First-principles data

Mo3W3Ir4Ni2 in #44; DFT-PBEsol; formation energy per atom -0.06 eV/atom